Calculated properties

r2SCAN with HSE06 band edges run on YAG (Y3Al5O12) (Ia-3d), Nb on Al's site, on the 16a site with 6 O neighbours at a mean 1.92 Å finished: zero-phonon line (ZPL) for hole capture at q = +1 = 3.94 eV, relaxation energy for hole capture in charge state +1 = 1.17 eV, average phonon energy ⟨ħω⟩ for hole trapping at a defect of charge +1 = 83 meV, lower limit of the Huang-Rhys parameter for hole capture at q = +1 = 14.1, classical barrier ΔE_b for non-radiative hole capture in the +1 charge state = 1.64 eV, FWHM at room temperature of the luminescence from hole capture by a centre of charge +1 = 0.76 eV
r2SCAN-D4/SMD//B3LYP-D4 with 12 explicit outer waters run on [Au(HSO4)(H2O)] = [Au(SO4)(H2O)]⁻ + H⁺ in aqueous solution, ligand, in any protonation state: sulfate (remark: the same calculation in ωB97M-V/SMD missed its lab check; the method's mean absolute error on like measurements is 2.6 log units; a species often fell apart among outer waters) finished: −log K_a at 25 °C = -3.7
RPBE run on a single C adatom on Ni(100) finished: nearest Ni neighbor distance at the minimum-energy binding site = 1.85 angstrom, height above the topmost atom of the clean surface at the most stable adsorption site = 0.31 angstrom, Bader partial charge at the energetically preferred site = -0.80 e, unsigned Hirshfeld spin moment of the adatom in its ground-state adsorption site = 0.04 μ_B
DD-r2SCAN run on β-Si3N4 (P63/m), P on Si's site next to interstitial O, net spin 1 μB at charge 0 and 0 μB at charge -1 (remark: it has rearranged away from the named sites; from an extrapolated curve; such barriers missed their lab check, and real ones can be far lower) finished: hole capture barrier E_b (classical, CCD, initial charge state q = -1) = 0.57 eV
r2SCAN on r2SCAN+rVV10 geometries run on clean Ru(0001) surface, N atom (bonded to C and Mo, and to 2 Ru of the surface) of intact adsorbed Mo(NtBu)2(NMe2)2, surface coverage 0.63 nm⁻² (remark: partly dissociated, with a bond stretched by over 18%) finished: ground-state partial charge on N from Bader analysis = -1.11 e, net Bader charge of the core-ionized nitrogen atom, core-hole charge included = -1.13 e, screening electrons gained by the adsorbate with the core hole (Bader count, which overstates charge transfer) = 0.87
r2SCAN ΔSCF on HSE06 geometries run on Si3N4 on the polar faces of Al0.25Ga0.75N, N atom (bonded to 1 H at 1.01 Å and 3 Ga at 1.95 to 1.96 Å; bonded to the added H; 4.0 Å into the Al0.25Ga0.75N from the interface at the metal face (0001) of Al0.25Ga0.75N) at interstitial H (charge +1; 3.9 Å into the Al0.25Ga0.75N from the interface at the metal face (0001) of Al0.25Ga0.75N) in a stack (remark: atoms' shifts narrowly missed their lab check; one small model of the interface) finished: defect-induced shift in the N 1s binding energy of the same atom = 1.31 eV
r2SCAN+rVV10 run on otherwise Cl-saturated Ge(001)(2×1), reaction NH3(g) → NH2* + H* (dissociative adsorption) at the two atoms of one dimer (bare Ge and bare Ge), 2.56 nm² surface cell finished: ZPE correction to the activation barrier, relative to the adsorbed state = -0.21 eV, ZPE contribution to the saddle-point energy relative to the separated reactants = -0.07 eV, zero-point energy correction to the adsorption energy before reaction = 0.14 eV, zero-point vibrational energy (ZPVE) correction to the reaction energy of the product relative to the separated reactants = -0.04 eV
HSE06 run on 4H-SiC (P63mc), Se on C's site, 4H polytype, charge +1, spin 1/2, on the hexagonal site of C, about Cs symmetry, nucleus: Si with 3 C at 1.84 Å and 1 Se at 2.35 Å, with the most spin finished: site spin magnetisation (Voronoi-cell integration) = 0.254 electrons, local s-channel spin population (PAW-sphere projection) = 0.009 electrons, site-projected net spin of p character (PAW sphere) = 0.095 electrons, d-orbital spin population in the atom's PAW sphere = 0.018 electrons
HSE06 on r2SCAN geometries run on amorphous indium-gallium oxide (1:1 In:Ga), O atom (bonded to 2 In and 2 Ga; 3.72 Å from the defect) at an O vacancy with one H 3.4 Å away (charge -1; as H on metal; the missing O was bonded to 3 In and 1 Ga; the metals nearest to the vacant site are In at 1.5 Å, In at 2.0 Å, Ga at 2.2 Å, In at 3.3 Å and Ga at 3.6 Å) (remark: such values missed their lab check; a learned potential made the glass; metals trap two of the electrons, and in HSE06 such forms are almost never as stable as charge +1) finished: ¹⁷O quadrupolar coupling constant C_Q = 2.73 MHz
HSE06 run on Ta_W in free-standing monolayer 2H-WSe2 under 4% biaxial tensile strain finished: equilibrium charge state at midgap = -1 e, most positive stable charge state = 0.00 e, lowest stable charge state = -1 e
r2SCAN run on additional zinc atom in the amorphous HfO2 matrix, averaged over cells with only the lowest-energy site of each counted (remark: not checked against measurements; a learned potential made the glass; charge or spin leaves the guest in some cells; a charge between them is left out, as it didn't stay on the guest) finished: (2+/0) CTL above the VBM = 3.26 eV
r2SCAN run on InGaZnO4 (#10), nitrogen–vacancy defect pair (N_{O}–v_{Zn}), cation-ordered structure, O site coordinated by 2 Ga + 2 Zn, average distance 1.99 Å, total magnetic moment 1 μB for q = +2 and 2 μB for q = +1, metastable configuration for q = +2 (remark: the same atoms are lower as another defect; from an extrapolated curve; such barriers missed their lab check, and real ones can be far lower) finished: Marcus barrier height for electron trapping at the defect with charge +2 = 0.01 eV, E_b (Marcus), hole capture, q = +1 = 0.15 eV
LAK on r2SCAN geometries run on Zr-doped α-Ga2O3 (R-3c) with 3.12% of the Ga sites substituted (1.3×10²¹ cm⁻³), neutral dopants on a regular lattice, r2SCAN cell of the dopant-free crystal, SOC off (remark: not checked against measurements) finished: ε_F − ε_c for rigid undoped-host bands at matched electron concentration = 1.258 eV, rigid-band density of states at the Fermi level of the undoped host at the same electron concentration = 2e+21 per eV per cm³
r2SCAN run on one additional O atom incorporated in an amorphous Ti35Al15N50 matrix, in one cell, at the most stable site, with nearby atoms Al 1.76, Ti 1.93, Al 2.00 Å away, without zero-point energy (remark: not checked against measurements; a most stable site has a host atom moved to another place, and a lower one may have been missed; a learned potential made the glass) finished: solution energy E_sol at the lowest-energy site (per atom, referenced to triplet O2 gas) = -5.56 eV
r2SCAN+rVV10//rev-vdW-DF2 run on the reaction Si2H6* → SiH3SiH2* + H* on Rh(211) precovered with 1.7 hfac per nm², 1.78 nm² cell, hfac: hexafluoroacetylacetonate (remark: not checked against measurements; an adsorbed state may be short-lived; only a state on top of the layer, and a chemisorbed one may have been missed; it may split as it lands; the layer rearranges into a higher form than its reference, and a lower one may exist; an adsorbate has partly split; the layer has a lower arrangement that the search missed; the search may have missed a lower arrangement of the layer; the slab's lower magnetic state isn't used) finished: reaction energy for separately adsorbed reactants and products = -3.59 eV
rev-vdW-DF2 run on SiH2Cl2* scission to SiHCl2* + H* on Si-terminated PtSi (011) (axis convention b < a < c) precovered by 5.1 F nm⁻², surface cell area 1.58 nm² (remark: this method missed its lab check on clean surfaces' barriers) finished: forward activation barrier from the adsorbed reactant = 0.48 eV, E_a of the reverse step, with the products adsorbed apart as the reference = 0.51 eV